{"compound": "LiRuO3", "space_group": "C2/m", "system": "neutral O vacancy (site 2 of 2), 30-atom cell", "method": "HSE06", "density of states within about 0.4 eV of the Fermi energy [states/eV per atom]": 0.266}
{"compound": "trigonal Ca2MgS3", "space_group": "P-3m1", "system": "Li incorporated on the Mg sublattice, on 1 of 4 sublattice sites", "method": "r2SCAN", "remark": "doubtful: the moment doesn't fit the electron count, so bands are partly filled on this k-mesh", "calculated largest E_g near the Fermi energy [eV]": 2.957, "calculated HOMO-LUMO gap [eV]": 0.000}
{"compound": "tetragonal Y2TeSe", "space_group": "P4mm", "system": "(1 1 0) slab, 8.7-Å-thick slab", "method": "WC", "remark": "doubtful: it includes the strain energy of another functional's geometry", "E_surf [J m⁻²]": 0.52}
{"compound": "Hf2NiSi2", "space_group": "P4/mbm", "system": "neutral Ni-on-Si antisite, 30-atom cell, from the pure elements", "method": "PBEsol", "formation energy E_f [eV]": 0.83}